Computed values

We ran r2SCAN on a (001)-oriented Ir2O2F3 surface [C2/c] (8.1 Å film) and found that its theoretical bandgap energy is 0.00 eV.
We ran r²SCAN50 on RbAgS3 [C2/c] and found that its theoretical bandgap energy is 4.83 eV.
We ran HSE12s on a (110)-oriented ordered Ba0.2Ca0.8Te surface [C2/m] (8.6 Å film) and found that its theoretical bandgap energy is 2.34 eV.
When Cu2BSe3 [Cmc21] is calculated with PBEsol, the theoretical bandgap energy is 0.00 eV.
When LaCrS3 [Pnma] is calculated with HISS, the theoretical bandgap energy is 1.02 eV.
We ran HSE06 on the (10-10) surface of TaMo2N3 [P-31m] (8.6 Å film) and found that its theoretical bandgap energy is 0.00 eV.
We ran r2SCAN on Ba4Ca4Zn3Cd [Cm] and found that its theoretical bandgap energy is 0.00 eV.
We ran PBEsol on a (110)-oriented ordered W0.25Mo0.75 surface [Fm-3m] (8.9 Å film) and found that its theoretical bandgap energy is 0.00 eV.
When antifluorite Li2S [Fm-3m] is calculated with HSE06, the theoretical bandgap energy is 4.32 eV.
We ran HSE06 on Au8Ga3Sn2 [C2/m] and found that its theoretical bandgap energy is 0.00 eV.
We ran HSE06 on a (100)-oriented CdHg2ZnS4 surface [I-42m] (8.6 Å film) and found that its theoretical bandgap energy is 1.87 eV.
When a (010)-oriented Fe3Al2 surface [Fdd2] (6.1 Å film) is calculated with r2SCAN, the theoretical bandgap energy is 0.00 eV.
When a (101)-oriented V4W3 surface [I4/mmm] (9.1 Å film) is calculated with HSE06, the theoretical bandgap energy is 0.00 eV.
We ran r2SCAN on a (110)-oriented Ca3ZrPd4 surface [P4/mmm] (4.8 Å film) and found that its theoretical bandgap energy is 0.00 eV.
When a (100)-oriented CaScTiPt2 surface [I-4m2] (6.6 Å film) is calculated with r2SCAN, the theoretical bandgap energy is 0.00 eV.
We ran optB88-vdW on HfSb2 [I4/mcm] and found that its theoretical bandgap energy is 0.00 eV.
We ran HSE06+D3 on a nanosheet of TiCl2 [C2/m] (2 layers) and found that its theoretical bandgap energy is 0.96 eV.
We ran HSE06 on the (010) surface of La2Mn2CGe2 [C2/m] (4.1 Å film) and found that its theoretical bandgap energy is 0.00 eV.
We ran rMS-RPBEl on a (11-20)-oriented RuPt surface [P-6m2] (4.1 Å film) and found that its theoretical bandgap energy is 0.00 eV.
When a (110)-oriented Ti4CoZn3 surface [P4/mmm] (4.3 Å film) is calculated with HSEsol, the theoretical bandgap energy is 0.00 eV.
We ran HSE06 on a (11-20)-oriented AgInSeTe surface [R3m] (4.4 Å film) and found that its theoretical bandgap energy is 2.55 eV.
When a (100)-oriented Cs2AuMnBr6 surface [I4/mmm] (15.4 Å film) is calculated with HSE06, the theoretical bandgap energy is 1.49 eV.
We ran MS-B86bl on ordered ZrSe1.5Te0.5 [C2/m] and found that its theoretical bandgap energy is 0.00 eV.
When the (110) surface of AgBSe2 [I-42d] (4.0 Å film) is calculated with PBEsol, the theoretical bandgap energy is 2.17 eV.
When BaSrH2Br4 [Pm] is calculated with r2SCAN, the theoretical bandgap energy is 5.32 eV.
When PbCdHg2Se4 [I-42m] is calculated with LDA, the theoretical bandgap energy is 0.42 eV.
We ran HSE12s on a (010)-oriented MnRh6Al5 surface [Cmmm] (6.3 Å film) and found that its theoretical bandgap energy is 0.00 eV.
We ran HSE06 on a (100)-oriented Nb4N5 surface [I4/m] (6.8 Å film) and found that its theoretical bandgap energy is 0.00 eV.
We ran HSE06 on CaAlSiH [P3m1] and found that its theoretical bandgap energy is 0.88 eV.
We ran N12-SX on IrSbTe [P213] and found that its theoretical bandgap energy is 1.20 eV.
When a (11-20)-oriented HgZn4SeTe4 surface [R3m] (4.3 Å film) is calculated with HSE06, the theoretical bandgap energy is 2.88 eV.
We ran r²SCAN+D3(BJ) on a nanosheet of ordered HfSe1.2Te0.8 [Cm] (1 layer) and found that its theoretical bandgap energy is 0.22 eV.